Computed values

* B2 AgCd: r2SCAN meta-GGA energy of formation -0.1 eV per atom [experiment: formation enthalpy -0.0565 eV/atom (298 K)]
* As2Fe2Sr (#139): r2SCAN meta-GGA largest atomic moment 2.86 μB, magnetisation 0.00 T, size of the spin polarisation at Fermi level 0.0 %, lead of parallel spins over the best other order -226 meV per magnetic atom [experiment: ordered moment 0.94 μB (for Fe)]
* Ba2BiH (I4/mmm): r²SCAN+rVV10 volume 34 Å³ per atom
* F4KMn (#2): GGA-PBEsol calculated least direct gap 2.08 eV
* BaNd2NiO5 (#71): r²SCAN+U (remark: 4f moments left out) largest atomic moment 1.62 μB, magnetisation 0.00 T, lead of parallel spins over the best other order -52 meV per magnetic atom
* HfO3Tl2 (#63): DD-r²SCANH with spin-orbit coupling excess of the least direct gap over the band gap by DD-r2SCANH 0.49 eV
* Cs2LaLuO4 (#12): r2SCAN meta-GGA density 6.86 g/cm³, energy above competing phases 21 meV/atom, cohesive energy 5.42 eV/atom
* NiOsRe (#11): r2SCAN meta-GGA volume 13 Å³ per atom